We ran vdW-DF-C09 on trigonal ordered Ga0.75Al0.25Se0.625S0.375 (space group P3m1) (+3% biaxial strain parallel to (0001)) and found that its calculated band gap is 0.82 eV.
When tetragonal ordered InP0.5As0.5 (space group P-4m2) is calculated with HSE06 hybrid DFT, the calculated band gap is 0.64 eV.